Computed values

| Compound | Symmetry | Theory | Result |
|---|---|---|---|
| F4 V1 Zn1 | I41md | HSE06 | calculated band gap 2.5 eV |
| Bi1 Rb1 Se2 | R-3m | HSE06 | calculated band gap 1.7 eV |
| SrCaPb2O6 | Pmn21 | r2SCAN | formation energy -1.9 eV per atom |
| orthorhombic perovskite CaCoO3 | - | r2SCAN+U | density 4.55 g/cm³; energy above competing phases 104 meV/atom; states at Fermi level 0.08 per eV per atom |
| B1 Mn1 O4 Pb1 | Pnma | r2SCAN+U+rVV10 | largest atomic moment 3.31 μB; magnetisation 0.55 T; lead of parallel spins over the best other order 3 meV per magnetic atom |
| Ca1 Ge2 Rh3 | P6/mmm | r2SCAN | density 8.03 g/cm³; cohesive energy 5.12 eV/atom; states at Fermi level 0.36 per eV per atom |
| Ba1 Bi1 Cl1 O2 | Cmcm | HSE06+D3 | volume 21 Å³ per atom |
| Cd1 P1 Rb1 | P-6m2 | a fit to the RPA's screening (on r2SCAN's bands) | inverse range of the screening 1.14 Å⁻¹ |